According to transition-state theory on RPBE with r²SCAN+rVV10's prefactor, a single Ag adatom at a B-type step on Ag(111) (remark: the same calculation in r2SCAN+rVV10 missed its lab check on barriers; only a scale, as the barrier is under 3 kT) has a per-path rate constant for adatom hopping on the terrace at 25 °C of 1.5e+11 s⁻¹, a per-path rate constant for adatom hopping on the terrace at 100 °C of 2.3e+11 s⁻¹, a per-path rate constant for adatom hopping on the terrace at 250 °C of 3.9e+11 s⁻¹ and a per-path rate constant for adatom hopping on the terrace at 400 °C of 5.1e+11 s⁻¹.
At the DD-PBE0 on HSE06 geometries level, a phosphorus–fluorine defect pair (P_N–F_i) in wurtzite GaN (No. 186) (charge 0, spin 1/2, about Cs symmetry, nucleus: Ga with 3 N at 1.92 to 1.95 Å, 1 F at 2.11 Å and 1 P at 2.35 Å, 2.35 Å from the atom with the most spin) (remark: this charge is never the stable one) shows a CQ(⁶⁹Ga) of 37.7 MHz and an integrated spin magnetization in the atom's Voronoi volume of 0.048 electrons.
According to B2GP-PLYP-D3(BJ)//ωB97X-D3(BJ), the gas-phase dissociative electron attachment e⁻ + Co(OMe)2 → Co(OMe)⁻ + OCH3 (remark: not checked against measurements) has a thermochemical onset at 0 K of 2.78 eV.
At the PBEsol level, tetragonal (P42/nmc) Hf0.5Zr0.5O2 with Ge on 6.25% of the cation sites (clamped to the polar phase's (001) plane at 0% biaxial strain, in its own lowest orientation, one quasi-random Hf15Zr15Ge2O64 cell) (remark: the same calculation in r2SCAN+rVV10 missed its lab check; the tetragonal cell is distorted, and is tetragonal only on average) shows an energy relative to the polar orthorhombic Pca2_1 film of 7.2 meV per formula unit.
At the rev-vdW-DF2 level, the band of the N-H stretch of hydrogen-bonded NH2 bonded to Hf and Si (one mode per cell) at the reacting site after the step N-H* + Hf(OMe)4 → N-Hf(OMe)3* + MeOH on β-Si3N4(0001) with 6.0 NH2/nm² and 6.0 NH/nm² (cell area 1.5 nm²) (remark: such values missed their lab check in r2SCAN+rVV10; the product may have lower forms) shows a harmonic normal-mode frequency of 3219 cm-1.
According to r²SCAN+rVV10, the reaction Ti-O + HF → Ti-F + H-O of one molecule with one Ti-O bond in amorphous TiO2 network (at one 1.79 Å bond picked for a low product, with the attacked Ti bonded to 5 O, and the leaving O to 2 Ti at an angle of 138° to the bond, at the transition state) (remark: a learned potential made the glass; other bonds change too; the attacked bond doesn't fully break) has a Bader atomic charge Q of the attacked titanium centre of 2.32 e, a Bader charge of the leaving oxygen of -1.18 e, a partial charge (Bader) on the molecule's F of -0.74 e and a Bader charge of the transferred hydrogen of 0.66 e.
At the HSE06 on r²SCAN geometries level, a Ga atom (bonded to 4 O; to 5 O without the defect; 2.06 Å from the defect) at an O vacancy (charge +2; the missing O was bonded to 1 In, 1 Ga and 2 Zn; nearest metals Zn at 1.9 Å, Ga at 2.1 Å, Zn at 2.5 Å, In at 3.0 Å and Ga at 3.1 Å) in amorphous form of InGaZnO4 (remark: such values missed their lab check; a learned potential made the glass) shows a ⁷¹Ga quadrupole coupling constant (C_Q) of 33.3 MHz.
According to LAK on r²SCAN geometries, an O atom (bonded to 4 Zn; 3.01 Å from the defect) at interstitial H (charge -1; as a hydroxyl; nearest metals In at 2.6 Å, Zn at 2.6 Å, In at 2.7 Å, Zn at 2.7 Å and In at 2.8 Å) in amorphous In-Ga-Zn oxide (In:Ga:Zn = 5:1:6) (remark: such values missed their lab check; a learned potential made the glass; the structure isn't a minimum in HSE06; it may ionize in a larger cell; metals trap two of the electrons, and in HSE06 such forms are almost never as stable as charge +1) has a ¹⁷O quadrupolar coupling constant C_Q of -2.48 MHz.
According to PBEsol, N atoms randomly occupying interstitial sites in NiAl (No. 221) (concentration of 6.1 per 100 host sites) has an atomic RMSD from ideal lattice sites of 0.19 Å, a largest principal strain against the perfect crystal at equal volume (in any cell, uncertain by up to 2 points) of 1.9 %, an average number of aluminum atoms coordinating an interstitial of 3.8 and an average number of nickel atoms coordinating an interstitial of 2.
According to ωB97M-V//ωB97X-D3(BJ), the gas-phase dissociation RuOI2⁺ → RuI2⁺ + O (remark: not checked against measurements; a ground state's spin is unsure) has an energy change on dissociation at 0 K of 4.20 eV.
According to PBEsol, Hf6CoBi2 (No. 189) (r2SCAN-relaxed structure) has a (ρ₀λ)_a, constant mean free path of 59.0 ×10⁻¹⁶ Ω m², a c-axis ρ₀λ figure of merit in the constant-mean-free-path approximation of 7.61 ×10⁻¹⁶ Ω m² and a resistivity × mean free path (constant MFP, based on direction-averaged conductivity) of 18.2 ×10⁻¹⁶ Ω m².
At the harmonic transition-state theory on r²SCAN+rVV10//rev-vdW-DF2 level, SiClN(CH3)2* → N(CH3)2* + SiCl* on Si-terminated IrSi(011) (lattice parameters b < a < c) (remark: the same calculation in rev-vdW-DF2 missed its lab check on barriers) shows a log10 of the forward rate constant in s⁻¹ at 200 °C of 5.3, a log10 of the forward rate constant in s⁻¹ at 300 °C of 6.8, a log10 of the forward rate constant in s⁻¹ at 400 °C of 7.8 and a log10 of the reverse rate constant in s⁻¹ at 300 °C, per site at unit coverages of 11.3.